{"formula": "Sc5As2Se2", "sg": "Cmce", "xc": "r²SCAN", "mean Bader atomic volume of scandium [Å3]": 12.2, "mean Bader atomic volume of arsenic [Å3]": 27.6, "mean Bader atomic volume of selenium [Å3]": 30.4}
{"formula": "Os3Tb2Si5", "sg": "P4/mnc, No. 128", "xc": "r²SCAN", "mean Bader atomic volume of terbium [Å3]": 15.9, "mean Bader atomic volume of osmium [Å3]": 20.7, "mean Bader atomic volume of silicon [Å3]": 13.7}
{"formula": "RhTiHf2", "sg": "P4/mmm, No. 123", "xc": "r²SCAN", "mean atomic volume [Å^3/atom]": 18}
{"formula": "K4HBrCl2", "sg": "P2/m, No. 10", "xc": "r2SCAN+rVV10", "calculated band gap [eV]": 4.3}
{"formula": "Zr8Pd3Zn", "sg": "P4/mmm", "xc": "r²SCAN", "mean atomic volume [Å^3/atom]": 20}
{"formula": "erbium(III) sulfide", "sg": "Pnma, No. 62", "xc": "r²SCAN", "m*_h,∥c [m₀]": 0.43, "hole mass along the a-axis [m₀]": 0.86, "m_h* along b [m₀]": 1.8}
{"formula": "Cd3RbBr7", "sg": "C2/m, No. 12", "xc": "r2SCAN+rVV10", "main component V_zz of the EFG tensor at Rb [×10²¹ V/m²]": 3.62, "electric field gradient asymmetry η at the rubidium nucleus": 0.63, "absolute value of eQV_zz/h at the rubidium nucleus [MHz]": 11.7, "frequency of the uppermost Rb NQR line [MHz]": 6.21}
{"formula": "NpCuBr6", "sg": "C2, No. 5", "xc": "r2SCAN+U+rVV10", "d_NN(Cu–Br) [Å]": 2.40, "d_NN(Np–Br) [Å]": 2.67}